cubic PtK2 (space group Fm-3m) by HSE06 + SOC (remark: The holes are so heavy that they may hop rather than move in bands, which the calculation assumes) -> intrinsic thermopower at 900 K with a scattering rate proportional to the density of states -968 μV K⁻¹
Co3Ga2Al (space group P4/mmm) by DFT (r2SCAN) -> first (lowest) plasmon energy 18.81 eV, width of the hyperbolic region 0.00 eV
CoNbTe2 (space group P21/c) by r²SCAN + SOC -> magnetic anisotropy energy density 0.61 MJ/m³, magnetocrystalline anisotropy (MCA) 0.34 meV per magnetic atom
NiAs2O (space group C2/m) by DFT (r2SCAN) -> electric field gradient Vzz at Ni 2.57 ×10²¹ V/m², Ni quadrupolar asymmetry parameter ηQ 0.44, magnitude of the Ni quadrupole coupling constant 10.1 MHz, Ni NQR frequency ν_NQR (highest line) 5.19 MHz, electric field gradient Vzz at O -7.33 ×10²¹ V/m², O quadrupolar asymmetry parameter ηQ 0.73
monoclinic Ir2Sc6O (space group P21/c) by DFT (r2SCAN) -> electric field gradient Vzz at Ir -19.0 ×10²¹ V/m², Ir quadrupolar asymmetry parameter ηQ 0.68, magnitude of the Ir quadrupole coupling constant 375 MHz, Ir NQR frequency ν_NQR (highest line) 201 MHz
Sc11Nb3O24 (space group P1), W on Nb's site, site 1a at 0.61 0.08 0.78 by r²SCAN with HSE06 band edges (remark: further charges may be stable) -> (0/+) level's depth below the conduction band minimum 0.88 eV
trigonal Al2AuNi3Hf2 (space group P3m1) by DFT (r2SCAN) -> electric field gradient Vzz at Au -13.1 ×10²¹ V/m², Au quadrupolar asymmetry parameter ηQ 0.00, magnitude of the Au quadrupole coupling constant 173 MHz, Au NQR frequency ν_NQR (highest line) 86.5 MHz
hibonite (calcium hexaaluminate), p-type conduction by HSE06 + SOC -> thermopower at 600 K for a doping level of 1e+18 cm⁻³ 622 μV K⁻¹, thermopower at 600 K for a doping level of 1e+19 cm⁻³ 424 μV K⁻¹, thermopower at 600 K for a doping level of 1e+20 cm⁻³ 226 μV K⁻¹, thermopower at 600 K for a doping level of 1e+21 cm⁻³ 40 μV K⁻¹
triclinic AuBiTl2Cl6 (space group P1) by r²SCAN+rVV10 -> electric field gradient Vzz at Au -34.2 ×10²¹ V/m², Au quadrupolar asymmetry parameter ηQ 0.20
kermesite (antimony oxysulfide), S antisite on the O site, site 2i at 0.07 0.91 0.07, in the growth that favours it most by r²SCAN+rVV10 with HSE06 band edges -> E_form at the VBM (q = +3) -1.37 eV, E_form at the VBM (q = 0) 0.97 eV
cubic FeMnV6 (space group Pm-3) by DFT (r2SCAN) -> Curie temperature (Tc) 258 K, spin-wave bandwidth 298 meV
orthorhombic Pt2Ni5Fe (space group Pbam) by DFT (r2SCAN) -> electric field gradient Vzz at Pt -0.66 ×10²¹ V/m², Pt quadrupolar asymmetry parameter ηQ 0.17
triclinic AuPd2AgF8 (space group P-1) by r²SCAN+rVV10 -> electric field gradient Vzz at Ag -7.49 ×10²¹ V/m², electric field gradient Vzz at Au -12.7 ×10²¹ V/m², Au quadrupolar asymmetry parameter ηQ 0.18, magnitude of the Au quadrupole coupling constant 168 MHz, Au NQR frequency ν_NQR (highest line) 84.6 MHz
rhombohedral Nb4SnBa6O18 (space group R-3m), substitutional Ti on the Nb site, site 6c at 0 0 0.28, in the growth that favours it most by r²SCAN with HSE06 band edges -> formation energy (EF = Eg/2) 0.07 eV
spinel zinc ferrite by HSEsol -> a 8.366 Å [experiment: a = 8.45 Å (spinel, ceramic, 295 K, X-ray diffraction)]
Ni2IrGa3 (space group P4/mmm) by DFT (r2SCAN) -> magnitude of the Ir quadrupole coupling constant 91.9 MHz, Ir NQR frequency ν_NQR (highest line) 46.0 MHz